Simulation summary

* YTaO4 (C2/m): rev-vdW-DF2 calculated energy gap 3.84 eV [experiment: YTaO4 (phase not stated): optical gap = 5.2 eV (luminescence excitation spectrum)]
* Sr2Ca4TeSe5 (C2, #5), +3.38% shear deformation between [100] and [010]: PBEsol wavenumber of the lowest-lying optical phonon at the Brillouin zone centre (negative if imaginary) 79.89 cm^-1
* TiCoAgCu (P4mm): PBEsol (remark: without LO-TO splitting) highest Γ-point phonon frequency 270 cm^-1
* Rh3PtAl4 (Pmmm, #47): MACE-MPA-0 (machine-learned potential) volume per atom 13.8 Å^3/atom
* ScInN2 (R3m, #160): PBEsol hole effective mass (harmonic mean over directions) 0.935 mₑ, G_Hill 45.89 GPa, Hill Young's modulus EH 124.3 GPa, C11 230.8 GPa, C12 114.2 GPa
* Ta2TiSi3C6 (P3m1): PBEsol volume per atom 11.9 Å^3/atom
* Ca2Al2Se5 (P-3m1, #164): TM (remark: doubtful: it includes the strain energy of another functional's geometry) E_f -1.31 eV atom⁻¹
* MgLaSn (P63/mmc): SevenNet-0 (machine-learned potential) (remark: without LO-TO splitting) highest Γ-point phonon frequency 232 cm^-1